When Ba5Si2N6 in C2/c is calculated with DFT (r2SCAN), the nearest-neighbour Si–N distance is 1.74 Å and the nearest-neighbour Ba–N distance is 2.62 Å.
When orthorhombic Y3MgRh2 in Ibam is calculated with DFT (r2SCAN), the nearest-neighbour Mg–Rh distance is 2.63 Å and the nearest-neighbour Y–Rh distance is 2.81 Å.
When trigonal Rb3Pb2PaO6 in P-3m1 is calculated with DFT (r2SCAN), the nearest-neighbour Pb–O distance is 2.17 Å, the nearest-neighbour Pa–O distance is 2.18 Å and the nearest-neighbour Rb–O distance is 2.99 Å.
We ran r²SCAN+rVV10 on rhombohedral Pd3Se4 in R-3m and found that its nearest-neighbour Pd–Se distance is 2.45 Å.
When triclinic TlHP2O6 in P-1 is calculated with DFT (r2SCAN), the nearest-neighbour H–O distance is 1.03 Å, the nearest-neighbour P–O distance is 1.47 Å and the nearest-neighbour Tl–O distance is 2.70 Å.
We ran DFT (r2SCAN) on tetragonal Ta5W4Zn in P4/mmm and found that its nearest-neighbour Ta–W distance is 2.75 Å and its nearest-neighbour Ta–Zn distance is 2.76 Å.
We ran DFT (r2SCAN) on trigonal Cs3K2PuF9 in P-3m1 and found that its nearest-neighbour Pu–F distance is 2.16 Å, its nearest-neighbour K–F distance is 2.52 Å and its nearest-neighbour Cs–F distance is 2.86 Å.
We ran r²SCAN+rVV10 on monoclinic C5H3ClCuNS in P2_1/c and found that its nearest-neighbour C–H distance is 1.08 Å, its nearest-neighbour C–N distance is 1.34 Å, its smallest carbon–carbon separation d_min is 1.38 Å, its nearest-neighbour C–Cl distance is 1.73 Å, its nearest-neighbour C–S distance is 1.75 Å and its nearest-neighbour Cu–N distance is 1.96 Å.